Computed values

Crystal & Space group & Theory & net magnetic moment μ [μ_B/atom] \\
\hline
orthorhombic InSi3N5 & Pna21, #33 & r2SCAN & 0.00 \\
monoclinic Fe5O7 & Cm, #8 & r2SCAN+U & 0.33 \\
monoclinic AuAl2TiS5 & Pc, #7 & r2SCAN+rVV10 & 0.01 \\
triclinic BiRhRuO6 & P1, #1 & r2SCAN+rVV10 & 0.08 \\